Computed values

r2SCAN predicts that Fe impurity in dinickel silicide (Pnma, #62) (rich limits from the elemental reference phases or the onset of spontaneous vacancy formation, neglecting secondary compound phases) (remark: this method missed its lab check) has a Q (V_Ni mechanism, equilibrium, Ni-rich, from the most stable site) of 3.05 eV and an activation energy for Ni-vacancy-mediated diffusion at equilibrium under Si-rich conditions, referenced to the most stable site of 1.62 eV.
r2SCAN predicts that vanadium trialuminide (I4/mmm, #139) (D0₂₂, uniaxial tension along [001], other stresses relaxed) (remark: run without spin, though a magnetic state lies lower at the highest stress) has a relative change in volume ΔV/V0 under 1% tensile strain of 0.7 %, a relative change in volume ΔV/V0 under 2.5% tensile strain of 1.8 %, a relative change in volume ΔV/V0 under 5% tensile strain of 3.8 %, a relative change in volume ΔV/V0 under 7.5% tensile strain of 5.8 %, a relative change in volume ΔV/V0 under 10% tensile strain of 8.0 % and a relative change in volume ΔV/V0 under 12.5% tensile strain of 10.2 %.
r2SCAN+rVV10 gives wurtzite Al₀.₇₅Sc₀.₂₅N co-doped with Mg (4.17% of cation sites) and Si (4.17% of cation sites) (fully relaxed, one Al₃₂Sc₁₂Si₂Mg₂N₄₈ SQS, lowest unconstrained polarization switching pathway found for 48 f.u.) a cell volume per cation at the saddle point of 22.69 Å^3, an axial ratio c/a of the saddle-point configuration of 1.527 and a calculated energy gap (at the transition state) of 3.1 eV.
PBEsol predicts that the band of the N-H stretch of weakly hydrogen-bonded NH bonded to Hf and Si (one mode per cell) at the reacting site before the step N-Hf(NH2)(NMe2)2* + NH3 → N-Hf(NH2)2(NMe2)* + HNMe2 (earlier: Hf(NMe2)4 binds at N-H and loses NMe2 as HNMe2, then NH3 replaces the grafted group's NMe2 with NH2, releasing HNMe2) on β-Si3N4(0001) with 6.0 NH2 and 6.0 NH per nm² (1.5 nm² cell) (remark: not checked against measurements) has an infrared intensity per cell for polarization perpendicular to the surface of 13 km/mol.
LAK on r2SCAN geometries gives a Ga atom (bonded to 5 O; 3.79 Å from the defect) at an O vacancy holding one H (charge -1; as H on metal; the missing O was bonded to 3 Ga; nearest metals Ga at 1.9 Å, Ga at 2.1 Å, Ga at 2.2 Å, Ga at 3.2 Å and Ga at 3.3 Å) in a-InGaO (In:Ga = 1:5) (remark: such values missed their lab check; a learned potential made the glass; metals trap two of the electrons, and in HSE06 such forms are almost never as stable as charge +1) a nuclear quadrupole coupling constant C_Q of ⁷¹Ga of 15.0 MHz.
RPBE//r2SCAN+rVV10 gives the reaction OH* + N2H4 → NHNH2* + H2O (surface group's replacement) on hydroxylated cubic bixbyite In₂O₃(111) with 3.4 bridging OH groups per nm² (surface cell area 1.78 nm²) (remark: not checked against measurements) a binding energy before reaction (negative if bound) of -0.52 eV, a ΔE_rxn from the separated reactants to the separated products of 0.04 eV, an energy change from separated reactants to products still adsorbed on the surface of -0.16 eV and an E_des (product) of 0.21 eV.
optB88-vdW on rev-vdW-DF2 geometries predicts that an ordered monolayer of the sulfonic acid C8H18O3S (R-SO3H → RSO3* + H*, R = octyl, H* on a surface anion) on unpassivated (110) face of rutile-structured TiO₂ (remark: not checked against measurements; sensitive to the slab's thickness; a small difference, which magnifies errors) has a ΔE per added molecule (2.61 → 3.49 molecules/nm², ΔE < 0 favorable) of -2.2 eV.
r2SCAN predicts that an In atom (neighbours O at 2.08, 2.09, 2.11, 2.19 and 2.26 Å; nearest metal In at 3.16 Å; 2.41 Å from the defect) at interstitial H (charge +1; as a hydroxyl; nearest metals In at 2.4 Å, In at 2.4 Å, In at 2.8 Å, In at 2.9 Å and In at 2.9 Å) in amorphous In-Ga oxide (In:Ga = 3:1) (remark: such values missed their lab check, which had only other elements; a learned potential made the glass) has a ¹¹⁵In quadrupolar coupling constant C_Q of -217 MHz and an asymmetry parameter of the nuclear quadrupole interaction of 0.48.
HSE06 on r2SCAN geometries gives an O atom (bonded to 1 In, 1 Ga and 2 Zn at 1.87 to 2.17 Å) in amorphous InGaZnO_x (In/Ga/Zn molar ratio 1/1/2) (quenched, defect-free, sample ID 8) (remark: such values missed their lab check; a learned potential made the glass) a ¹⁷O C_Q of 2.05 MHz.
PBEsol on HSE06 geometries gives a pair made of a P vacancy and Mg incorporated on the In sublattice in indium phosphide (charge +1, spin 1/2, about C3v symmetry, nucleus: P with 4 In at 2.52 to 2.59 Å, 2.52 Å from the atom with the most spin, mean of 6 alike) (remark: this charge is never the stable one) a spin density integrated over the atom's Voronoi cell of 0.018 electrons.
RPBE//r2SCAN+rVV10 predicts that the reaction Sn(NMe2)4 → Sn(NMe2)3* + NMe2* (dissociative adsorption) on bare HfO₂(1̄11) slab of the monoclinic polymorph (surface cell area 1.31 nm²) (remark: r2SCAN+rVV10 missed its lab check on barriers; a higher saddle may lie on the way; a lower path may exist; crowded by its periodic images; the saddle covers only a later part of the step; the saddle covers only part of the step) has a barrier for the reverse reaction of 0.07 eV.
r2SCAN+rVV10 on r2SCAN geometries predicts that one impact of a neutral 25 eV H atom on bare Si(100), with buckled dimers (p(2×2)) (incident along the normal, on a line that passes 1.79 Å from Si at the top and 0.84 Å from Si 1.4 Å below the top, slab at 0 K, at the moment of the greatest force on the projectile) (remark: not checked against measurements; the pseudopotentials make the closest collision's repulsion too low; one trajectory, not a mean) has a potential energy with respect to the substrate at rest and the projectile at infinite separation of 20.58 eV.
r2SCAN + one-dimensional multiphonon theory with HSE06 coupling predicts that F on C's site next to a vacancy of C in 4H-SiC (P63mc) (on the hexagonal site of C and the quasi-cubic site of C, net spin 0 μB at charge +1 and 1 μB at charge 0, in a metastable form at charge 0) (remark: it has rearranged away from the named sites; other routes probably dominate; such values missed their lab check badly, and real capture can be far faster) has a hole capture cross-section σp at 300 K via direct multiphonon emission, defect charge q = 0 before capture of 4e-24 cm².
HSE06 predicts that Cᵢ diffusion in theta-alumina (C2/m, #12) (path: the lowest for long-range travel along one line, charge -2) (remark: not checked against measurements) has a lowest principal value of the elastic dipole difference, saddle point minus orientation-averaged ground state (positive = expansive) of -12.7 eV, a second-largest eigenvalue of the migration dipole tensor P_sad − ⟨Pgs⟩, ground state averaged over its orientations, positive sign for dilation of -2.4 eV and a maximum eigenvalue of the elastic dipole difference P_saddle − ⟨Pgs⟩, with ⟨ ⟩ the average over orientations (positive = expansive) of 3.3 eV.
HSE06 predicts that Rh incorporated on the Ga sublattice in IGZO (P2/m, #10) (Ga and Zn ordered in rows, charge -1, spin 1/2, about Cs symmetry, nucleus: Zn with 4 O at 1.95 to 1.99 Å, 3.14 Å from the atom with the most spin, mean of 2 alike) (remark: the sign means little, as η is near 1) has a ⁶⁷Zn electric quadrupole coupling e²qQ/h of 7.55 MHz and a nuclear quadrupole coupling asymmetry η of 0.93.
HSE06 predicts that a C dangling bond (backed by three C) near the SiO₂/diamond(111) interface (0.9 Å into the diamond from interface 1) (remark: one site in one model; shallow levels aren't counted) has a stable charge with the Fermi level at the VBM of diamond of 1 e and a stable charge with the Fermi level at the CBM of diamond of -1 e.
optB86b-vdW on r2SCAN geometries gives Pt impurity in nickel disilicide (Fm3̄m, #225) (rich limits from the elemental reference phases or the onset of spontaneous vacancy formation, neglecting secondary compound phases) (remark: not checked against measurements) a Ni-rich equilibrium activation enthalpy of interstitial diffusion, with its most stable site as the zero of energy of 4.48 eV and a Si-rich equilibrium activation enthalpy of interstitial diffusion, with its most stable site as the zero of energy of 3.99 eV.
PBEsol on r2SCAN geometries predicts that an added Sn atom in a-SiBCN (8% H) (net charge 0, mean of per-cell minimum-energy sites) (remark: not checked against measurements; the glass is a bond-switching model; the guest binds to a flaw of the glass in some cells; the glass settled further in some cells; this method may prefer other sites) has a solution energy relative to bulk Sn of 0.17 eV and a dissolution energy with respect to a free Sn atom of -3.40 eV.
LAK with a full core hole on r2SCAN geometries gives an O atom (neighbours Zn at 2.07 Å (which has 4 O), In at 2.11 Å (4 O), In at 2.12 Å (4 O), Zn at 2.23 Å (4 O); 2.32 Å from the defect) at an O vacancy (charge +2; the missing O was bonded to 3 In and 1 Zn; nearest metals In at 2.3 Å, In at 2.4 Å, In at 2.7 Å, Zn at 2.8 Å and Zn at 3.2 Å) in amorphous In-Zn oxide (In:Zn = 1:5) (remark: such values missed their lab check; a learned potential made the glass) an O K-edge XANES onset shift (same atom, with defect minus without) of -0.18 eV and an O K-edge absorption centroid shift relative to the same atom without the defect of -0.54 eV.
r2SCAN with HSE06 band edges gives Co incorporated on the Al sublattice in InAl₃As₄ (P4̄3m, #215) (chemically ordered alloy) (remark: a charge may not be stable; this method missed its lab check) a minimum stable charge q_min of -2 e.
DD-RSH-CAM predicts that Ge incorporated on the Al sublattice in Al₂SbAs (P4̄m2, #115) (chemically ordered alloy) (remark: a further charge may be stable; this method missed its lab check) has a highest stable charge state of 1 e and a minimum stable charge q_min of 0.00 e.
ωB97M-V/C-PCM//B3LYP-D4 predicts that Zn-O bond cleavage of the Zn(OH)(H₂O)₂-OGa(OH)₂(H₂O) cluster for an oxide of In, Ga, Zn or Sn such as IGZO or ITO, by oxalic acid in aqueous solution (3 additional explicit waters, etchant concentration 1 mol/L, via initial coordination of the entering group to the metal) (remark: this method missed its lab check; the metal has fewer neighbors than in many solids, so may react far more easily than its film; the metal may hold too few waters; ωB97M-V's barriers on metals are below measured ones; forms with a further bridge, which can be much lower, were left out) has a Gibbs free energy barrier at 25 °C (largest rise from the reactants or any preceding minimum) of 42.3 kJ/mol and a log10 of the per-bond transition state theory rate in s⁻¹ at 25 °C in 1 M etchant of 5.4.
r2SCAN predicts that an ordered alloy with Ni on 1 of 16 Mo sites in Mo (Im-3m) (neutral Mo15Ni cell of symmetry Pm-3m) (remark: good to about 1 Å³) has a volume change per Ni atom relative to the pure host of -4.1 Å^3.
r2SCAN gives an extra Co atom in amorphous sp²-bonded BN (-1 charge state, Fermi level at the middle of the gap, averaged over supercells using the most stable site in each) (remark: not checked against measurements; the glass is a bond-switching model; the guest binds to a flaw of the glass in some cells; the glass settled further in some cells) a solution energy relative to bulk Co of 0.83 eV and a dissolution energy with respect to a free Co atom of -3.79 eV.
r2SCAN ΔSCF predicts that Ga on Sb's site in zinc-blende GaSb (F-43m) (charge -2, atom: Sb with 4 Ga at 2.64 to 2.69 Å, 4.3 Å from the defect) (remark: such values missed their lab check, which had only other elements; one k-point can split like atoms by about 0.3 eV) has an EB(Sb 3d) − EB(Sb 3d, perfect crystal) of -0.45 eV, a Sb 3d BE shift due to initial-state effects, relative to the perfect lattice of -0.44 eV and a screening contribution to the Sb 3d binding-energy shift with respect to the pristine crystal of -0.01 eV.
PBEsol on r2SCAN geometries gives Zn migration by the vacancy mechanism in TaN (P-6m2) (on N's site, paired with a vacancy of N) (remark: not checked against measurements; may not be converged with the cell's size) an impurity–vacancy binding energy (positive if attractive) of 0.81 eV.
ωB97M-V/C-PCM//B3LYP-D4 predicts that acid hydrolysis of the Si–N bond of SiF₂-NH in the SiF₂NH(SiH₂NH) ring (silicon nitride cluster model) with H₃O⁺ in aqueous solution (microsolvated by 3 additional H2O, c(etchant) = 1 mol/L, direct path without an adduct) (remark: this method missed its lab check; no saddle was found, so a constrained structure stands in for it) has a ΔGTS vs. isolated reactants (Si–O formation + Si–N scission + H transfer, T = 25 °C) of 35.4 kJ/mol.
RPBE gives an intact Si-O bond near the SiO₂/Si interface on the (001) face (0.7 Å into the amorphous SiO2 from interface 1, total charge 0, reaction: among the atoms of Si-O + HF, a step that breaks F-H and forms Si-F and O-H) (remark: one path at one site in one model; a more direct path may be much lower; not checked against measurements) a transition-state energy relative to the isolated neutral site and gas-phase HF of 1.45 eV.
ωB97X-D3(BJ) predicts that the transition state of the gas-phase abstraction Mo((CH3)3CN)2Cl2 + SiH3 → Mo((CH3)3CN)2Cl + SiH3Cl (doublet path) has a length of the Mo-Cl bond being cleaved of 2.51 angstrom, a MBO(Mo–Cl) for the breaking bond of 0.49, a Si···Cl separation in the nascent bond of 2.25 angstrom and a Mayer bond order of the incipient Si···Cl bond of 0.74.
HSE06 gives As on Al's site in InAlP2 (P-4m2) a (2+/+) charge transition level above the VBM of 0.72 eV, a (2+/+) charge transition level below the CBM of 1.55 eV, a (+/0) charge transition level above the VBM of 1.06 eV, a (+/0) charge transition level below the CBM of 1.20 eV, a (0/-) charge transition level above the VBM of 2.09 eV and a (0/-) charge transition level below the CBM of 0.18 eV.
r2SCAN+rVV10//rev-vdW-DF2 gives H elimination from adsorbed Ru(dmpd)2, Ru(dmpd)2* → Ru(CH₃C(CH)CHC(CH₂)CH₃)(dmpd)* + H*, on Ru(101̄5) at a CO precoverage of 5.9 nm⁻² (1.69 nm² cell, dmpd: 2,4-dimethylpentadienyl) (remark: the same calculation in rev-vdW-DF2 missed its lab check on clean surfaces' barriers; any barrier to entering the layer is left out; the top lies below the separated reactants or products) a transition-state energy relative to the gas-phase reactant of -4.16 eV.
r2SCAN+rVV10 predicts that a surface W atom (bonded to 10 W, and to C and Al of the adsorbate; 0.1 Å above the adsorbate-free surface's top heavy atom; one of 2 alike) beside intact adsorbed AlMe3 on W(110) (clean surface) (coverage = 0.88/nm2) (remark: at best metastable, as a reacted form is lower) has a shortest W–W bond of 2.73 angstrom, an upper end of the W–W bond-length range of 3.25 angstrom, a distance from surface W to the bonded C atom of the adsorbate of 2.64 angstrom and a distance from surface W to the bonded Al atom of the adsorbate of 2.73 angstrom.